Formula; Symmetry; System; Functional; Result
rhombohedral SnGeGa₄Se₈; R3m; cell parameters taken from SnGeIn₄Se₈; LDA; DOS within ~0.4 eV of EF 0.389 states/eV per atom
monoclinic Al₅HfN₆; C2/m; -; r2SCAN; DOS within ~0.4 eV of EF 0.186 states/eV per atom
Cu4Co8Sn3Si; R-3m; -; r2SCAN; "DOS within ~0.4 eV of EF 0.918 states/eV per atom; near-EF spin polarization -54.20 %; largest atomic spin magnetic moment 1.157 μ_B"
orthorhombic SrAuAl; Pnma; -; PBEsol; DOS within ~0.4 eV of EF 0.486 states/eV per atom
rhombohedral Ta₃Nb₄Co₆; R3̄m; -1.5% isotropic strain within the (0001) plane; r2SCAN; "DOS within ~0.4 eV of EF 0.986 states/eV per atom; E_strained − E_unstrained 8.873 meV/atom; ⟨σ∥⟩ (tension positive) -6.497 GPa"
NiGe2; Cmce; -; MGGAC; DOS within ~0.4 eV of EF 0.352 states/eV per atom
tetragonal V₆AlGa; P4̄m2; -1.5% isotropic strain within the (001) plane; r2SCAN; "DOS within ~0.4 eV of EF 1.180 states/eV per atom; near-EF spin polarization -13.38 %; largest atomic spin magnetic moment 0.545 μ_B"
monoclinic MnCo₂Pt₈; C2/m; -; PBEsol; "DOS within ~0.4 eV of EF 1.148 states/eV per atom; near-EF spin polarization -16.24 %; largest atomic spin magnetic moment 3.537 μ_B"
tetragonal HgInGa₄Se₈; P4̄2m; -0.5% isotropic strain within the (001) plane; LDA; DOS within ~0.4 eV of EF 0.276 states/eV per atom
orthorhombic Pt₅Ga₃; Pbam; -2% strain applied along the [001] axis; PBEsol; "DOS within ~0.4 eV of EF 0.289 states/eV per atom; E_strained − E_unstrained 2.398 meV/atom; uniaxial normal stress (compression negative) -2.561 GPa"
orthorhombic Ca₈Pd₅AuZn₂; Fmm2; Fmm2 ordered phase, 17% dissimilar pairs; mBEEF; DOS within ~0.4 eV of EF 0.417 states/eV per atom
orthorhombic Ti₃C; Pnma; -; HSE06; DOS within ~0.4 eV of EF 0.304 states/eV per atom
orthorhombic KUCuS₃; Cmcm; -; AM05; "DOS within ~0.4 eV of EF 1.010 states/eV per atom; near-EF spin polarization 97.33 %; largest atomic spin magnetic moment 1.971 μ_B"
orthorhombic In₂TiN₃; Cmmm; -; r²SCAN-L; DOS within ~0.4 eV of EF 0.378 states/eV per atom
trigonal W₃VMn₈; P3m1; +1.2% isotropic strain within the (0001) plane; r2SCAN; "DOS within ~0.4 eV of EF 1.300 states/eV per atom; E_strained − E_unstrained 5.153 meV/atom; ⟨σ∥⟩ (tension positive) 5.928 GPa"
W3ReS8; P-6m2; +1.5% biaxial strain in the (0001) plane, other dimensions held; r2SCAN; DOS within ~0.4 eV of EF 0.290 states/eV per atom
Zr2TiPt4Si4; Immm; -; HSE06; DOS within ~0.4 eV of EF 0.192 states/eV per atom
orthorhombic BaCa₂Zn₁₁; Immm; applied [001]–[100] shear of +3.38%; LDA; DOS within ~0.4 eV of EF 0.362 states/eV per atom
monoclinic Mn₃Pd₇; C2/m; spin-restricted; PBEsol; DOS within ~0.4 eV of EF 1.670 states/eV per atom
Ru4IrCu3Al8; Amm2; -; r2SCAN; DOS within ~0.4 eV of EF 0.330 states/eV per atom
ZnNiO2; R3m; spins 90° spiral; PBEsol; "DOS within ~0.4 eV of EF 0.718 states/eV per atom; largest atomic spin magnetic moment 1.244 μ_B"
monoclinic Ni₃Ag₆InSb; Cm; -0.5% strain applied along the [010] axis; HSE06; DOS within ~0.4 eV of EF 0.312 states/eV per atom
FePbGe; P4/mbm; -; rSCAN; "DOS within ~0.4 eV of EF 0.570 states/eV per atom; near-EF spin polarization -30.93 %; largest atomic spin magnetic moment 2.733 μ_B"
orthorhombic W₆CoPtNi₄; Amm2; -; GAM; DOS within ~0.4 eV of EF 0.809 states/eV per atom
trigonal Mn₂Ga₂S₅; P3̄m1; magnetic ordering: ferromagnetic; vdW-DF-C09; "DOS within ~0.4 eV of EF 0.247 states/eV per atom; near-EF spin polarization 10.11 %; largest atomic spin magnetic moment 4.363 μ_B"
monoclinic SnGeSi₇C₃; Cm; -1.5% isotropic strain within the (001) plane; r2SCAN; "DOS within ~0.4 eV of EF 0.158 states/eV per atom; E_strained − E_unstrained 4.991 meV/atom; ⟨σ∥⟩ (tension positive) -3.378 GPa"
PdPtNi2Si4; P1; P1 order with 33% unlike pairs; PBEsol; "DOS within ~0.4 eV of EF 0.304 states/eV per atom; E − E(Pm ordering) -1.311 meV/atom"
CoIrPt4Al8; C2/m; -0.8% biaxial strain in the (010) plane; PBEsol; "DOS within ~0.4 eV of EF 0.198 states/eV per atom; E_strained − E_unstrained 1.935 meV/atom; ⟨σ∥⟩ (tension positive) -2.671 GPa"
monoclinic Y₄In₂O; P2₁/m; +1% isotropic strain within the (001) plane; r2SCAN; "DOS within ~0.4 eV of EF 0.528 states/eV per atom; E_strained − E_unstrained 1.267 meV/atom; ⟨σ∥⟩ (tension positive) 0.798 GPa"
orthorhombic ZrIrSi; Pnma; -; WC; DOS within ~0.4 eV of EF 0.538 states/eV per atom
monoclinic CoNi₂Ag₃Sn₆; Pm; cell parameters taken from CoNi₂Ag₃Al₆; HSE06; DOS within ~0.4 eV of EF 0.325 states/eV per atom
rhombohedral FeCoRuGe; R3m; -; PBEsol; "DOS within ~0.4 eV of EF 0.857 states/eV per atom; near-EF spin polarization -49.45 %; largest atomic spin magnetic moment 2.848 μ_B"